At the PET-MAD-S 1.6 (machine-learned potential) level, KSr2Ca3 in P4/mmm shows a bulk modulus of 11 GPa.
According to PBEsol+DMFT, Hf2NbInC in P4/mmm has a largest long-lived d-shell local moment in the paramagnetic state of 0.127 μB, a largest instantaneous d-shell magnetic moment of 1.711 μB and an effective mass enhancement of 1.075.
At the hybrid DFT (HSE06) level, TaPt3Zn2 in P4/mmm shows a N(E) within ~0.2 eV of E_F of 0.287 states/eV per atom, a G_H of 92.16 GPa, a VRH-averaged elastic modulus E of 239.9 GPa, a C11 of 393.4 GPa, a C12 of 86.79 GPa and a C13 of 149.9 GPa.
At the RPA@r2SCAN level, BP in P63/mmc shows an energy relative to zinc blende of 1355 meV atom⁻¹.
According to hybrid DFT (HSE06), SiMoO5 in C2/c has a density ρ of 3.805 g/cc, a mean NN distance of 1.693 Å, a lattice parameter along the a axis of 7.317 Å, a lattice constant b of 7.616 Å, a lattice parameter c of 7.286 Å and a ∠(a, c) of the conventional cell of 118.7 °.
At the hybrid DFT (HSE06) level, Cs3TaO2S2 in Imm2 (at 2 GPa) shows a calculated minimum direct band gap of 4.442 eV.
According to PET-OMat-S (machine-learned potential), Co4CdInGe4 in C2/m has a V/N of 15.5 A^3/atom.
According to PET-OMat-S (machine-learned potential), CoCuAl in I4mm (-1.2% uniaxial strain along [110]) has a V/N of 11.9 A^3/atom.
At the HLE17 level, SrSnTe2 in R-3m shows a calculated bandgap energy of 1.81 eV.
At the optB88-vdW level, Ba2Sr2AsSbBr2 in P2/m shows a heat of formation of -1.86 eV per atom.
At the DFT (r2SCAN) level, HfZrMoZn in P4mm shows a V/N of 18.4 A^3/atom.
At the hybrid DFT (HSE06) level, Ba2HfSe4 in I4/mmm ((001) in-plane biaxial strain of +1%) shows a calculated minimum direct band gap of 1.405 eV, an E(ε) − E(0) of 2.103 meV atom⁻¹ and an average in-plane stress (σ_xx + σ_yy)/2 (tensile > 0) of 1.053 GPa.